Relaxed structures from a DFT study of an As vacancy near the interface of HfO2 on GaAs(110)

They can include metastable forms and reference structures, such as a clean host or a free molecule. Learned potentials proposed many of the starting structures, and made any amorphous part.

A periodic cell (As95Ga96H8Hf78O156, net moment 1 μB), relaxed in HSE06:
433
Lattice="11.3358 12.0234 0 -11.3358 12.0234 0 -0.0142 0.5917 27.5038" pbc="T T T"
As -4.305 12.147 0.021
Ga -3.128 14.292 0.141
Ga 8.225 14.305 0.08
As -10.08 12.123 0.316
As 1.229 12.126 0.307
As -4.43 16.398 0.315
As 6.898 16.395 0.263
As 1.301 4.032 0.412
Ga -8.515 14.071 0.429
Ga 2.818 14.063 0.445
Ga -2.66 10.371 0.456
Ga 8.708 10.378 0.48
As 1.319 16.066 0.453
Ga -2.839 6.167 0.595
As -4.021 8.315 0.64
Ga -8.663 10.149 0.586
Ga 2.633 10.144 0.575
As 1.242 8.079 0.696
As 7.343 8.323 0.661
Ga -2.826 18.189 0.653
As 1.316 20.102 0.749
Ga 2.588 6.03 0.783
Ga 2.639 18.047 0.812
As -1.531 2.173 2.183
Ga -5.5 12.219 2.222
Ga 5.84 12.211 2.183
As -1.534 14.202 2.215
Ga 0.013 0.229 2.409
Ga -0.043 4.085 2.442
As -7.027 10.248 2.393
As 4.294 10.246 2.364
Ga -0.007 12.247 2.405
As 4.288 14.139 2.42
As -7.053 14.151 2.414
Ga -5.696 16.207 2.414
Ga 5.654 16.192 2.395
As -1.404 6.138 2.541
As 4.295 6.218 2.478
Ga -5.643 8.242 2.508
Ga 5.687 8.244 2.496
As -1.408 10.249 2.544
Ga -0.038 16.112 2.48
As 4.321 18.228 2.52
As -1.385 18.168 2.587
As -1.379 22.274 2.567
Ga -0.112 8.203 2.688
Ga -0.081 20.227 2.717
As 7.061 12.192 4.343
Ga -2.843 14.189 4.32
Ga 8.501 14.175 4.29
As 1.445 4.164 4.394
Ga -8.478 10.248 4.416
Ga 2.85 10.244 4.394
As -9.917 12.243 4.439
As -4.282 12.205 4.383
As 1.409 12.238 4.427
Ga -8.437 14.194 4.436
Ga 2.903 14.181 4.446
As -4.277 16.184 4.418
As 1.451 16.176 4.428
As 7.062 16.166 4.41
Ga -2.886 6.152 4.485
Ga 2.836 6.2 4.461
As -4.251 8.197 4.506
As 1.442 8.219 4.539
As 7.086 8.203 4.497
Ga -2.868 10.228 4.502
Ga 8.485 10.223 4.511
Ga -2.878 18.187 4.516
Ga 2.846 18.207 4.498
As 1.467 20.237 4.572
As -1.426 2.18 6.326
Ga 0.002 4.178 6.378
As -1.427 6.184 6.448
As 4.223 10.213 6.428
Ga -5.677 12.208 6.411
Ga 5.668 12.193 6.365
As -1.434 14.212 6.354
Ga -5.68 16.209 6.43
Ga 0.009 16.2 6.416
Ga 5.662 16.184 6.436
Ga 0.002 0.189 6.462
As 4.255 6.202 6.459
Ga -5.698 8.204 6.481
Ga -0.02 8.203 6.508
Ga 5.659 8.22 6.481
As -7.107 10.214 6.452
As -1.427 10.212 6.486
Ga -0.008 12.218 6.451
As -7.088 14.207 6.469
As 4.249 14.187 6.479
As -1.409 18.213 6.471
As 4.256 18.198 6.501
Ga 0.01 20.219 6.543
As -1.403 22.224 6.498
Ga 8.495 14.19 8.338
As 1.42 4.195 8.368
Ga -2.876 6.197 8.43
Ga 2.791 10.224 8.437
As -4.268 12.209 8.426
As 7.095 12.178 8.359
Ga -2.848 14.215 8.371
As -4.249 16.229 8.411
As 1.416 16.206 8.417
As 7.072 16.195 8.438
Ga 2.825 6.203 8.451
As -4.28 8.215 8.476
As 1.399 8.197 8.494
As 7.09 8.226 8.479
Ga -8.528 10.204 8.469
Ga -2.848 10.21 8.491
Ga 8.558 10.206 8.53
As -9.944 12.203 8.506
As 1.362 12.216 8.497
Ga -8.528 14.193 8.454
Ga 2.814 14.188 8.474
Ga -2.832 18.233 8.463
Ga 2.839 18.203 8.515
As 1.419 20.197 8.541
As -1.378 2.181 10.316
Ga -0.03 4.213 10.316
Ga 5.651 12.181 10.332
As -1.468 6.195 10.422
Ga 5.611 8.242 10.439
Ga -5.713 12.191 10.418
As -7.118 14.205 10.45
As -1.447 14.238 10.387
Ga -5.699 16.207 10.379
Ga 0.015 16.219 10.412
Ga 5.607 16.189 10.423
As 4.227 6.209 10.453
Ga -5.712 8.228 10.473
Ga -0.034 8.182 10.486
As -7.159 10.212 10.495
As -1.413 10.2 10.5
As 4.161 10.224 10.453
As 4.218 14.172 10.476
As -1.46 18.19 10.484
As 4.242 18.222 10.537
Ga -11.251 12.241 10.614
Ga -0.033 12.234 10.552
Ga 0.032 20.154 10.574
As -1.314 22.206 10.555
As 7.264 12.143 12.186
Ga 8.473 14.259 12.222
As 1.386 4.238 12.282
Ga -2.997 6.193 12.335
Ga -2.942 14.279 12.321
As -4.177 12.17 12.36
As 1.477 16.188 12.372
As 7.011 16.177 12.415
Ga -3.037 18.217 12.385
Ga 2.809 6.232 12.48
As -4.327 8.223 12.479
As 1.358 8.191 12.507
As 6.971 8.219 12.45
Ga -2.792 10.133 12.52
Ga 8.567 10.089 12.524
Ga -8.567 10.236 12.542
Ga 2.707 10.244 12.48
As -4.446 16.188 12.479
As 1.322 12.251 12.634
Ga 2.873 14.153 12.562
Ga -8.331 14.412 12.606
As 1.457 20.157 12.603
As -9.826 12.352 12.731
Ga 2.939 18.147 12.658
Ga -6.606 16.002 13.754
Ga 5.676 12.03 13.921
As -1.351 2.284 14.169
Ga -0.09 4.456 14.17
As -1.405 14.359 14.228
Ga -0.074 16.493 14.207
Ga -5.55 11.791 14.27
As -1.71 6.263 14.39
Ga -0.154 8.203 14.437
As 4.129 10.186 14.392
As -1.714 18.256 14.381
Ga -0.183 20.179 14.435
Ga -5.72 8.13 14.516
Ga 5.547 8.151 14.466
As -7.255 10.055 14.539
As 4.307 13.989 14.535
Ga 5.654 16.036 14.477
As 4.021 6.173 14.619
Ga 11.161 12.205 14.617
As -1.51 10.223 14.677
Ga -0.197 12.292 14.66
As 4.307 18.088 14.746
As -1.531 22.205 14.688
H 8.932 14.33 15.255
H -2.405 14.425 15.362
O 1.109 17.001 15.48
O 0.947 4.9 15.582
O 6.483 11.633 15.594
H 6.46 8.257 15.73
H -4.816 8.415 15.782
O -4.712 11.258 15.9
O 7.006 15.93 15.902
O 0.415 7.992 16.297
O 0.389 19.974 16.328
O 0.085 0.671 16.501
O 0.194 12.84 16.505
O -3.937 15.865 16.46
Hf -3.037 5.351 16.56
Hf 4.398 11.871 16.617
Hf 1.654 6.197 16.786
Hf -6.855 11.766 16.759
Hf -2.866 17.478 16.785
Hf 1.624 18.242 16.815
O -1.336 16.233 16.993
O -2.287 3.695 17.306
O -4.739 6.206 17.32
O -2.922 8.584 17.31
Hf -0.944 9.251 17.312
O -8.28 13.158 17.302
O -2.658 19.833 17.261
Hf 7.244 11.484 17.384
O -5.653 13.182 17.362
Hf -1.087 21.001 17.388
Hf -3.993 10.393 17.499
O 2.83 10.745 17.487
O 5.884 13.105 17.51
O 3.159 13.211 17.469
O -4.791 18.234 17.514
Hf -0.916 2.232 17.642
O 2.979 4.819 17.564
O 3.311 7.421 17.634
O -8.636 10.671 17.57
Hf -0.736 14.513 17.632
Hf 6.949 14.748 17.649
O 2.985 16.848 17.623
O 3.253 19.436 17.565
O 5.421 10.414 17.744
O 8.567 13.223 17.711
O 8.993 10.567 17.822
O -2.08 10.959 17.796
O -6.078 10.221 17.899
Hf -4.511 14.643 17.857
O 5.179 15.745 17.855
Hf 4.678 17.876 17.942
Hf -10.006 12.155 18.037
O -6.235 15.778 18.02
Hf 4.695 5.858 18.118
Hf 1.381 12.223 18.071
O -2.569 13.78 18.141
O 1.101 2.427 18.175
O 0.495 5.664 18.251
O 1.224 14.536 18.265
Hf -8.109 14.968 18.346
O 0.608 17.723 18.344
O -2.419 6.132 18.355
Hf 3.288 15.016 18.426
Hf -7.747 9.16 18.527
Hf 3.754 9.246 18.482
O 0.32 10.396 18.492
O 0.043 22.376 18.729
Hf -3.932 7.449 18.798
O -2.571 17.821 18.802
Hf -3.867 19.481 18.948
O -0.729 8.106 19.015
O 10.867 12.89 19.116
O -0.786 19.923 19.141
O -6.097 7.592 19.157
O -4.157 11.723 19.246
O -0.338 12.991 19.202
O 5.305 7.708 19.29
O -4.005 9.294 19.491
O 7.29 11.72 19.488
Hf -2.146 12.128 19.484
O -0.9 3.364 19.619
Hf -0.74 6.135 19.619
Hf 9.362 11.648 19.584
O 7.211 15.206 19.656
Hf -0.728 17.894 19.709
O -4.225 15.246 19.834
O -0.828 15.569 19.764
O 2.191 9.09 19.862
O 7.672 9.195 19.89
O -9.353 12.715 19.938
O 2.109 20.989 19.936
O 2.292 3.744 20.005
O 2.047 12.701 20.003
O 4.982 17.196 19.955
O -6.99 14.13 20.067
O 4.43 14.146 20.068
O 2.348 15.783 20.106
O -6.501 17.252 20.108
O 4.273 10.322 20.216
Hf 0.176 9.331 20.326
O -7.229 10.374 20.264
Hf 0.754 2.414 20.395
Hf 0.124 21.13 20.441
Hf 0.801 14.442 20.466
Hf -5.16 10.523 20.583
O -4.031 6.858 20.732
Hf 6.325 10.431 20.678
Hf -2.493 3.364 20.887
O -1.297 10.7 20.887
O -4.071 18.788 20.88
O 8.973 13.242 20.955
Hf -5.858 15.455 21.048
Hf -2.552 15.505 20.993
Hf 5.588 15.472 20.987
O -1.951 5.315 21.051
O 0.687 6.391 21.067
O -2.489 13.38 21.071
O -1.215 22.612 21.129
O 0.666 18.413 21.158
Hf 5.283 18.806 21.183
Hf 5.285 6.83 21.301
Hf -7.865 12.584 21.262
Hf 3.563 12.627 21.279
O -1.901 17.359 21.334
Hf 2.305 5.16 21.537
O 3.301 7.093 21.487
O 3.333 19.066 21.459
O -1.238 8.117 21.573
O 5.478 12.078 21.639
O -5.902 12.164 21.564
Hf 2.293 17.191 21.603
Hf 3.14 9.177 21.731
O -6.03 8.82 21.809
O -1.284 20.07 21.769
Hf 3.11 21.163 21.799
O 5.307 8.834 21.935
O 0.208 1.275 22.053
O 0.935 3.69 22.075
O 0.185 13.336 22.106
O 7.278 16.35 22.083
O 1.13 9.001 22.186
O -3.849 10.811 22.231
O 0.95 15.727 22.163
O -4.112 16.367 22.213
O -7.275 16.261 22.337
O 4.167 16.302 22.259
O 1.14 20.938 22.304
O 7.557 10.828 22.382
Hf -3.136 6.264 22.512
Hf -2.113 9.637 22.631
O -8.253 11.044 22.611
O 3.095 11.07 22.574
O -8.431 13.856 22.63
O 2.927 13.904 22.609
O 5.979 14.329 22.724
Hf -3.158 18.294 22.666
O -1.965 2.982 22.816
Hf 9.717 12.898 22.841
O -5.411 14.342 22.773
Hf -2.129 21.595 22.809
Hf -1.635 12.984 22.898
O -1.993 15.066 22.921
Hf 0.232 7.286 23
O -5.396 6.508 23.107
Hf 0.208 19.256 23.129
O -3.543 8.28 23.224
O -5.459 18.537 23.237
O 1.801 5.912 23.359
Hf -5.06 12.271 23.372
Hf 6.302 12.258 23.428
O 1.831 17.935 23.433
O -3.593 20.293 23.41
O -1.325 6.073 23.512
Hf 0.978 2.414 23.711
O -1.291 11.168 23.737
O -1.34 18.086 23.71
Hf -5.471 8.645 23.837
Hf 0.995 14.446 23.779
O -1.271 23.167 23.821
Hf 5.798 8.648 23.969
O -7.764 8.801 23.951
O 3.528 8.862 23.966
O -3.418 13.147 24.043
O 7.966 13.161 24.028
Hf -7.106 15.042 24.042
Hf 4.268 15.067 23.971
Hf 7.647 15.198 23.976
O -1.087 8.627 24.1
Hf -3.733 15.209 24.059
O -5.761 10.591 24.261
O 5.561 10.607 24.35
O -1.074 20.622 24.251
O -3.479 5.328 24.421
O -6.696 12.954 24.518
O 4.623 12.978 24.49
O -0.574 1.44 24.586
Hf -7.882 11.375 24.59
Hf 3.445 11.38 24.564
O -0.595 13.484 24.637
O -3.514 17.343 24.56
O -9.578 12.418 24.703
O 1.737 12.435 24.681
O 0.187 4.25 24.839
O 4.054 17.072 24.803
O 2.408 3.217 24.855
O 4.011 5.022 24.854
O 2.474 15.246 24.86
O 0.224 16.247 24.931
O 5.979 15.569 24.993
O 0.858 7.295 25.125
O -5.404 15.557 25.072
Hf -5.515 17.703 25.241
Hf 5.871 17.709 25.156
O 0.903 19.295 25.222
Hf -1.505 5.12 25.31
Hf 2.024 5.263 25.259
O 0.937 9.878 25.316
Hf 2.075 17.272 25.319
Hf -0.024 11.677 25.395
Hf -1.487 17.093 25.439
O 0.982 21.888 25.372
Hf 0 23.692 25.41
O -5.548 7.628 25.492
O 5.664 7.617 25.613
Hf 2.522 8.552 25.669
Hf 2.573 20.554 25.679
O -2.489 3.406 25.765
O -2.5 15.382 25.836
Hf -0.636 8.587 26.009
Hf -0.582 20.594 26.14
O -7.888 10.295 26.334
O 3.393 10.321 26.32
O 3.065 6.782 26.412
O 3.152 18.8 26.448
O -1.621 6.8 26.514
O -1.355 10.442 26.557
O -1.576 18.799 26.62
O -1.304 22.461 26.626
H -7.454 14.623 26.785
H 3.883 14.626 26.811
H -4.946 8.854 26.957
H 6.437 8.856 26.965
As 7.049 12.733 27.491

A periodic cell (As95Ga96H8Hf78O156, charge -1), relaxed in HSE06:
433
Lattice="11.3358 12.0234 0 -11.3358 12.0234 0 -0.0142 0.5917 27.5038" pbc="T T T"
As -4.31 12.136 0.025
Ga -3.14 14.287 0.121
Ga 8.23 14.304 0.07
As -10.092 12.112 0.318
As 1.226 12.116 0.329
As -4.442 16.392 0.318
As 6.9 16.391 0.257
As 1.28 4.024 0.383
Ga -8.534 14.063 0.417
Ga -2.659 10.361 0.452
Ga 8.713 10.373 0.473
Ga 2.814 14.054 0.454
As 1.319 16.057 0.455
Ga -2.836 6.164 0.586
As -4.026 8.309 0.642
Ga -8.674 10.136 0.584
Ga 2.63 10.136 0.599
Ga -2.829 18.177 0.645
As 1.245 8.063 0.702
As 7.347 8.319 0.67
As 1.3 20.091 0.749
Ga 2.586 6.008 0.768
Ga 2.631 18.042 0.815
As -1.537 2.171 2.18
Ga -5.509 12.217 2.224
Ga 5.838 12.209 2.184
As -1.546 14.2 2.212
Ga 0.004 0.224 2.41
Ga -0.045 4.084 2.429
As -7.039 10.245 2.394
As 4.294 10.241 2.38
Ga -0.021 12.247 2.416
As -7.067 14.148 2.405
As 4.285 14.137 2.426
Ga -5.704 16.201 2.416
Ga 5.651 16.192 2.389
As -1.412 6.134 2.54
As 4.284 6.21 2.475
Ga -5.65 8.242 2.51
Ga 5.681 8.235 2.5
As -1.415 10.243 2.547
Ga -0.043 16.105 2.479
As 4.314 18.227 2.522
As -1.393 18.162 2.588
As -1.387 22.269 2.569
Ga -0.118 8.196 2.689
Ga -0.088 20.222 2.72
As 7.054 12.19 4.346
Ga -2.85 14.188 4.318
Ga 8.491 14.176 4.285
As 1.434 4.164 4.388
Ga -8.487 10.25 4.42
Ga 2.841 10.242 4.402
As -9.928 12.244 4.44
As -4.294 12.207 4.389
As 1.401 12.237 4.433
Ga -8.445 14.193 4.429
As -4.287 16.182 4.422
As 1.443 16.178 4.431
As 7.051 16.167 4.409
Ga -2.897 6.154 4.483
Ga 2.826 6.199 4.458
As -4.263 8.2 4.512
As 1.431 8.218 4.544
As 7.077 8.197 4.504
Ga -2.878 10.23 4.505
Ga 8.474 10.218 4.512
Ga 2.894 14.182 4.451
Ga -2.884 18.182 4.521
Ga 2.839 18.209 4.502
As 1.457 20.238 4.58
As -1.442 2.182 6.321
Ga -0.015 4.182 6.37
As -1.445 6.189 6.448
As 4.214 10.211 6.435
Ga -5.684 12.214 6.425
Ga 5.655 12.193 6.367
As -1.441 14.215 6.352
Ga -5.689 16.212 6.436
Ga 0.003 16.204 6.422
Ga 5.648 16.19 6.436
Ga -0.013 0.189 6.462
As 4.239 6.202 6.459
Ga -5.71 8.215 6.49
Ga -0.036 8.207 6.513
Ga 5.648 8.216 6.487
As -7.12 10.222 6.459
As -1.442 10.217 6.495
Ga -0.018 12.22 6.457
As -7.1 14.211 6.463
As 4.239 14.189 6.484
As -1.419 18.215 6.482
As 4.245 18.208 6.509
As -1.417 22.224 6.501
Ga 0 20.222 6.553
Ga 8.469 14.196 8.328
As 1.397 4.199 8.361
Ga -2.904 6.213 8.427
Ga 2.803 6.206 8.447
Ga 2.778 10.222 8.442
As -4.281 12.222 8.446
As 7.076 12.179 8.362
Ga -8.548 14.194 8.44
Ga -2.851 14.222 8.371
As -4.259 16.232 8.418
As 1.414 16.219 8.422
As 7.05 16.204 8.439
As -4.303 8.232 8.492
As 1.375 8.203 8.502
As 7.075 8.225 8.487
Ga -8.536 10.213 8.484
Ga -2.861 10.225 8.506
Ga 8.541 10.206 8.534
As -9.965 12.204 8.505
As 1.355 12.217 8.501
Ga 2.802 14.194 8.482
Ga -2.839 18.235 8.482
Ga 2.832 18.218 8.528
As 1.406 20.207 8.556
As -1.408 2.188 10.3
Ga -0.075 4.23 10.296
Ga 5.626 12.182 10.335
As -1.501 6.218 10.414
As 4.209 6.205 10.441
Ga 5.591 8.236 10.447
As -7.139 14.201 10.425
As -1.427 14.259 10.369
Ga -5.718 16.201 10.383
Ga 0.023 16.243 10.424
Ga 5.582 16.201 10.427
Ga -0.066 8.205 10.496
Ga -5.731 8.254 10.502
As -7.18 10.233 10.516
As -1.445 10.226 10.527
As 4.141 10.222 10.461
Ga -5.706 12.2 10.462
As 4.199 14.178 10.487
As -1.47 18.201 10.512
Ga -11.282 12.248 10.61
Ga -0.042 12.243 10.555
As 4.227 18.241 10.558
Ga 0.029 20.167 10.602
As -1.338 22.209 10.562
As 7.236 12.141 12.188
Ga 8.436 14.262 12.201
As 1.334 4.264 12.253
Ga -3.021 6.21 12.336
Ga -2.948 14.242 12.268
As -4.239 12.201 12.45
As 1.476 16.218 12.397
As 6.99 16.191 12.413
Ga -3.067 18.192 12.411
Ga 2.795 6.227 12.465
As -4.336 8.247 12.51
As 1.339 8.195 12.506
As 6.943 8.202 12.463
Ga 8.535 10.079 12.53
Ga -2.844 10.181 12.549
Ga 2.681 10.252 12.489
Ga -8.398 14.441 12.546
As -4.462 16.151 12.476
Ga -8.561 10.285 12.599
As 1.302 12.263 12.648
Ga 2.855 14.17 12.581
As 1.455 20.19 12.643
As -9.868 12.371 12.716
Ga 2.942 18.187 12.7
Ga -6.623 15.846 13.76
Ga 5.649 12.046 13.928
As -1.398 2.271 14.143
Ga -0.124 4.425 14.155
As -1.433 14.35 14.213
Ga -0.102 16.482 14.223
As -1.717 6.254 14.377
Ga -0.156 8.179 14.449
As 4.11 10.185 14.396
Ga -5.73 12.625 14.366
As -1.763 18.227 14.426
Ga 5.496 8.113 14.47
As -7.1 10.338 14.474
Ga 5.644 16.081 14.488
Ga -0.216 20.153 14.45
As 3.997 6.103 14.581
Ga -5.733 8.329 14.552
Ga 11.122 12.199 14.598
As 4.293 14.02 14.552
As -1.538 10.211 14.704
Ga -0.227 12.284 14.678
As -1.559 22.192 14.69
As 4.355 18.189 14.786
H 8.884 14.335 15.223
H -2.457 14.418 15.326
O 1.093 16.992 15.489
O 0.898 4.803 15.601
O 6.462 11.631 15.594
H 6.404 8.207 15.74
H -4.809 8.716 15.839
O 7.002 15.94 15.902
O -4.796 11.711 16.233
O 0.44 7.909 16.284
O 0.37 19.957 16.338
O 0.008 0.659 16.485
O 0.186 12.817 16.521
Hf -3.028 5.354 16.553
Hf 4.393 11.856 16.632
Hf 1.73 6.095 16.729
O -4.073 15.803 16.663
Hf -6.887 11.804 16.777
Hf -2.94 17.415 16.844
Hf 1.614 18.225 16.827
O -1.415 16.171 16.995
O -8.481 13.088 17.098
O -2.271 3.686 17.27
O -4.721 6.22 17.318
O -2.883 8.514 17.288
Hf -0.934 9.184 17.312
O -2.693 19.833 17.277
O 3.192 4.658 17.393
Hf -4.018 10.385 17.443
Hf 7.248 11.501 17.376
Hf -1.109 20.985 17.391
O 2.83 10.722 17.497
O 5.878 13.111 17.511
O 3.15 13.19 17.484
Hf -0.893 2.232 17.606
O -8.644 10.643 17.582
O -6.208 13.543 17.616
Hf -0.746 14.473 17.647
Hf 6.957 14.75 17.642
O 2.987 16.84 17.624
O -4.842 18.237 17.583
O 3.24 19.416 17.596
O 3.297 7.36 17.698
O 8.559 13.226 17.692
O 5.424 10.417 17.762
O 8.972 10.553 17.828
O -2.093 10.88 17.835
O -6.089 10.219 17.91
O 5.18 15.743 17.856
Hf 4.688 17.876 17.937
Hf -10.045 12.124 18.004
Hf -4.518 14.487 17.997
Hf 1.373 12.191 18.088
O -2.572 13.698 18.119
O 1.118 2.421 18.154
Hf 4.668 5.85 18.221
O 0.674 5.603 18.274
O 1.214 14.513 18.277
Hf -7.972 14.799 18.262
O 0.574 17.67 18.325
O -2.387 6.087 18.355
Hf 3.287 15.006 18.425
Hf -7.751 9.151 18.532
Hf 3.754 9.234 18.512
O 0.323 10.346 18.491
O -6.109 15.84 18.618
O 0.008 22.367 18.723
Hf -3.891 7.448 18.792
O -2.585 17.822 18.81
O -0.701 8.016 18.998
Hf -3.871 19.505 18.968
O 10.856 12.913 19.101
O -0.784 19.905 19.137
O -6.067 7.588 19.15
O -4.203 11.785 19.199
O -0.35 12.953 19.21
O 5.308 7.787 19.324
O -3.985 9.322 19.441
O 7.298 11.722 19.483
Hf -2.148 12.063 19.502
O -0.856 3.443 19.6
Hf -0.674 6.016 19.573
Hf 9.373 11.652 19.576
O 7.236 15.214 19.643
Hf -0.734 17.88 19.713
O -0.834 15.543 19.771
O 2.401 3.71 19.929
O 2.202 9.085 19.88
O -9.333 12.694 19.884
O -4.147 15.08 19.925
O 2.094 20.976 19.941
O 7.691 9.188 19.965
O 2.048 12.692 20.015
O 5.006 17.194 19.951
O 4.442 14.15 20.068
O 2.348 15.768 20.106
O 4.256 10.365 20.225
O -7.009 14.031 20.156
Hf 0.82 2.448 20.327
O 4.526 5.411 20.255
Hf 0.175 9.255 20.315
O -7.247 10.348 20.267
Hf 0.118 21.119 20.441
Hf -5.171 10.523 20.544
Hf 0.8 14.425 20.476
O -4.004 6.872 20.73
Hf 6.323 10.458 20.68
Hf -2.46 3.373 20.876
O -1.28 10.639 20.868
O 8.982 13.254 20.937
Hf -5.938 15.532 20.856
O -4.116 18.73 20.862
O 0.725 6.414 21.024
Hf -2.525 15.473 21.049
Hf 5.613 15.476 20.978
O -1.913 5.322 21.056
O -2.418 13.34 21.095
O -1.202 22.624 21.129
O 0.67 18.395 21.15
Hf 5.308 18.808 21.172
Hf -7.898 12.537 21.278
Hf 3.575 12.639 21.284
O -1.904 17.356 21.331
Hf 5.272 6.958 21.35
O 3.349 19.049 21.446
Hf 2.405 5.182 21.455
O 3.292 7.198 21.623
O -1.245 8.088 21.591
O -5.937 12.102 21.575
Hf 2.305 17.18 21.6
O 5.489 12.092 21.654
O -6.02 8.816 21.799
Hf 3.114 9.237 21.764
O -1.282 20.069 21.757
Hf 3.108 21.135 21.801
O 0.224 1.308 21.996
O 1.007 3.719 21.995
O 5.308 8.922 21.98
O 0.207 13.329 22.131
O 7.31 16.355 22.066
O 1.112 9.023 22.198
O -3.827 10.813 22.177
O 0.954 15.721 22.165
O -4.109 16.373 22.207
O -7.279 16.19 22.32
O 4.185 16.301 22.252
O 1.138 20.915 22.307
O 7.568 10.848 22.384
Hf -3.094 6.281 22.5
Hf -2.094 9.633 22.626
O -8.269 10.999 22.636
O 3.103 11.115 22.61
O 2.941 13.92 22.615
O -8.462 13.81 22.652
O -5.39 14.332 22.737
O 6.005 14.339 22.72
Hf -3.176 18.275 22.661
O -1.931 2.989 22.802
Hf 9.753 12.898 22.814
Hf -2.129 21.597 22.797
Hf -1.619 12.982 22.939
Hf 0.263 7.263 22.977
O -1.977 15.065 22.964
O -5.373 6.504 23.098
Hf 0.2 19.238 23.124
O -3.53 8.288 23.226
O -5.466 18.568 23.247
O 1.824 5.885 23.311
Hf -5.047 12.275 23.341
Hf 6.329 12.273 23.438
O 1.838 17.93 23.428
O -3.597 20.298 23.395
O -1.294 6.07 23.515
Hf 0.999 2.453 23.647
O -1.273 11.16 23.748
O -1.354 18.073 23.699
Hf -5.46 8.642 23.83
Hf 1.016 14.443 23.788
O -1.255 23.165 23.806
Hf 5.818 8.68 24.011
O -7.75 8.767 23.954
O 3.551 8.939 24.014
O -3.41 13.143 24.047
O 8 13.173 24.015
Hf -7.086 15.017 23.996
Hf 4.286 15.074 23.967
Hf -3.779 15.201 24.02
Hf 7.674 15.208 23.956
O -1.068 8.617 24.097
O -5.735 10.584 24.25
O -1.084 20.611 24.241
O -3.448 5.33 24.41
O 5.61 10.635 24.403
O -0.527 1.437 24.541
O -6.672 12.942 24.505
O 4.645 12.993 24.495
Hf -7.852 11.362 24.596
Hf 3.477 11.384 24.599
O -3.531 17.335 24.553
O -9.548 12.377 24.743
O 1.765 12.432 24.715
O -0.566 13.48 24.666
O 2.426 3.213 24.827
O 0.206 4.247 24.798
O 4.024 5.025 24.808
O 4.07 17.079 24.802
O 2.495 15.251 24.866
O 0.233 16.242 24.929
O 6.005 15.575 24.98
O 0.892 7.287 25.105
O -5.413 15.549 25.079
Hf 5.894 17.71 25.138
Hf 2.047 5.262 25.211
Hf -5.519 17.7 25.242
O 0.895 19.28 25.215
Hf -1.477 5.113 25.307
O 0.952 9.872 25.33
Hf 2.082 17.271 25.316
Hf -0.001 11.671 25.414
Hf -1.495 17.071 25.426
O 0.968 21.864 25.376
Hf 0.018 23.692 25.397
O -5.525 7.624 25.488
O 5.677 7.618 25.631
Hf 2.535 8.554 25.695
Hf 2.566 20.545 25.669
O -2.468 3.404 25.762
O -2.51 15.376 25.84
Hf -0.624 8.578 25.995
Hf -0.593 20.587 26.129
O -7.888 10.276 26.337
O 3.085 6.769 26.405
O 3.405 10.326 26.36
O -1.609 6.794 26.513
O 3.145 18.798 26.451
O -1.347 10.428 26.562
O -1.585 18.779 26.61
O -1.312 22.454 26.616
H -7.469 14.607 26.783
H 3.88 14.602 26.822
H -4.951 8.851 26.958
H 6.433 8.857 26.98
As 7.05 12.731 27.491
